Computed values

| compound | case | method | result |
|---|---|---|---|
| polar orthorhombic (Pca21) ZrO2 with Al on 3.12% of the cation sites and Ta on 3.12% of the cation sites | stress-free, one quasi-random Zr30AlTaO64 cell, uniform polarization reversal through the tetragonal structure | r2SCAN+rVV10 | average volume per cation in the transition-state structure 33.85 Å^3; calculated Eg (at the transition state) 4.32 eV |
| polar Pca2₁ ZrO2 with cation-site fractions of 12.5% Y and 6.25% Mo | cell relaxed to zero stress, single Zr26Y4Mo2O64 SQS, lowest-energy polarization inversion path found with no imposed uniformity, 32 f.u. | r2SCAN+rVV10 | average volume per cation in the transition-state structure 34.83 Å^3; calculated Eg (at the transition state) 2.27 eV |
| polar orthorhombic (Pca21) HfO2 with Sc on 6.25% of the cation sites and compensating vacancies on 1.56% of the O sites | -3% biaxial strain relative to the polar phase's (001) plane, lowest-energy orientation for this phase, one Hf30Sc2O63 SQS cell | r2SCAN+rVV10 | cell volume per cation 32.59 Å^3; σ∥ (mean in-plane stress, tensile positive) -5.6 GPa |
| wurtzite ZnO with Mg on 33.3% of the cation sites | (0001) film at -1% biaxial strain, one quasi-random Zn32Mg16O48 cell | r2SCAN+rVV10 | cell volume per cation 23.21 Å^3; ratio of the c to the a lattice parameter 1.626; mean u parameter 0.3778; σ∥ (mean in-plane stress, tensile positive) -2.2 GPa |